* unsupported 8-cation-layer Hf0.5Zr0.5O2 (100) slab cleaved from the tetragonal P42/nmc phase, indexed on a 3.6 × 3.6 × 5.2 Å cell, Hf and Zr in alternate planes, with 3 × (O replaced by NH) on each face per 37 Å² cell: LDA on r2SCAN+rVV10 geometries (remark: not checked against measurements; it may have no barrier to the lower form; sensitive to the arrangement of H; only metastable) absolute electrostatic potential energy difference between the vacuum regions on either side of the slab 0.00 eV